Au$_{2}$Ta$_{9}$ (space group I4/mmm), (001) surface plane by DFT-r2SCAN → work function 4.86 eV
Al$_{3}$IrZr$_{2}$ (space group R-3m), (11-20) surface plane by DFT-r2SCAN → work function 4.17 eV
La$_{2}$CsTe$_{3}$ (space group P6$_{3}$/mmc), (10-10) surface plane by r2SCAN+rVV10 → work function 2.45 eV
RbV4O10 (space group C2/m), (001) surface by DFT-r2SCAN → work function 5.34 eV
PtSr$_{4}$BO$_{3}$N (space group P4/nmm), (001) surface plane by DFT (LDA) → work function 1.65 eV
WRbO$_{3}$ (space group Pm-3m), (211) surface plane by DFT-PBEsol → work function 2.81 eV
Ti$_{2}$HfB$_{6}$ (space group R-3m), (10-12) surface plane by DFT-r2SCAN → work function 4.17 eV
Ru2SmSi2 (space group I4/mmm, #139), (001) face by DFT (LDA) → work function 2.66 eV
Tc$_{3}$Ge (space group P6$_{3}$/mmc), (0001) surface plane by DFT-r2SCAN → work function 4.60 eV
ReOsSi2P (space group Pbcn), (021) surface by DFT-r2SCAN → work function 4.76 eV
AlTaCo$_{2}$ (space group Fm-3m), (110) surface plane by DFT-r2SCAN → work function 4.63 eV
Ir$_{3}$K$_{2}$Ge$_{3}$ (space group Cmcm), (010) surface plane by DFT-r2SCAN → work function 2.01 eV
CuPt$_{7}$Lu$_{6}$ (space group R-3), (14-50) surface plane by DFT-r2SCAN → work function 3.75 eV
Ti$_{2}$HfN$_{2}$ (space group Immm), (010) surface plane by DFT-r2SCAN → work function 3.06 eV
NbCu$_{5}$Sm$_{2}$Ba$_{4}$O$_{14}$ (space group P4/mbm), (101) surface plane by DFT-r2SCAN → work function 4.22 eV
NiCo$_{2}$Fe$_{2}$Ti (space group P4/nmm), (101) surface plane by DFT-r2SCAN → work function 4.04 eV